Compound & Space group & Functional & Remark & net spin moment [μB per atom] \\
\hline
ScRbHBP$_{2}$O$_{9}$ & P$\bar{1}$ & DFT-r2SCAN & - & 0.0 \\
Ni$_{6}$Sr$_{3}$Sb$_{4}$As$_{2}$ & Immm & DFT-r2SCAN & - & 0.0 \\
ordered Mg$_{0.25}$Hg$_{0.25}$Zn$_{0.5}$S & I$\bar{4}$2m & DFT-HSE06 & - & 0.0 \\
dysprosium indium selenide (Dy$_3$InSe$_2$) & No. 164 & r²SCAN+rVV10 & 4f moments left out & 0.0 \\
Na2Te2 & P63/mmc & r²SCAN+rVV10 & - & 0.0 \\
TaHfC$_{2}$ & P4/mmm & DFT-r2SCAN & - & 0.0 \\
Ga$_{2}$TeSe$_{4}$ & I4/m & HSEsol & - & 0.0 \\
cubic Na3PSe4 & I-43m & r²SCAN+rVV10 & - & 0.0 \\
NaScGe2O6 pyroxene & - & DFT-r2SCAN & - & 0.0 \\
InAlO2 & R-3m & DFT-r2SCAN & - & 0.0 \\
Cd$_{8}$Si$_{8}$Sb$_{15}$S & C2 & HSEsol & - & 0.0 \\
cubic antiperovskite lithium oxychloride & - & DFT-r2SCAN & - & 0.0 \\
PtSi29N40 & P1 & r²SCAN0 & - & 0.0 \\
Ti$_{5}$Sb$_{3}$N & P6$_{3}$/mcm & DFT-r2SCAN & the magnetic order is undecided & 0.1 \\
InSn2Ge4Te8 & P-1 & r²SCAN+rVV10 & - & 0.0 \\
VFeCo4Ga2 & R-3m & DFT-r2SCAN & the magnetic order is undecided & 0.0 \\
CuYSi & P6$_{3}$/mmc & DFT-PBEsol & - & 0.0 \\
BaMg3In9 & C2/m & DFT-r2SCAN & - & 0.0 \\
SnCa$_{3}$Te$_{4}$ & P4/mmm & DFT-PBEsol & - & 0.0 \\
dehydroxylated pyrophyllite (Al$_{2}$Si$_{4}$O$_{11}$) & - & r²SCAN+D4 & - & 0.0 \\
YNiAl3 & Pnma & DFT-r2SCAN & - & 0.0 \\
V3O5 & P2/c & DFT-HSE06 & - & 0.4 \\
HgGdCsTe$_{3}$ & Cmcm & r²SCAN+rVV10 & - & 0.0 \\
V$_{3}$FeZn$_{2}$O$_{11}$ & P$\bar{1}$ & r²SCAN+U & - & 0.0 \\
Al$_{3}$ZnY$_{2}$ & Fmmm & DFT-r2SCAN & - & 0.0 \\
chalcopyrite magnesium germanium arsenide & - & HSE06+D3 & - & 0.0 \\
Sc4N3 & C2/m & DFT-r2SCAN & - & 0.0 \\
Ag$_{2}$SrSiS$_{4}$ & I222 & r²SCAN+rVV10 & - & 0.0 \\
SnCd$_{8}$Mg$_{3}$Te$_{12}$ & P1 & HSEsol & - & 0.0 \\
Zn3N2 & Ia-3 & r²SCANh & - & 0.0 \\
CuMg2GaS4 & I-4 & DFT-r2SCAN & - & 0.0 \\
Ba3O2 & I41md & r²SCAN+rVV10 & - & 0.0 \\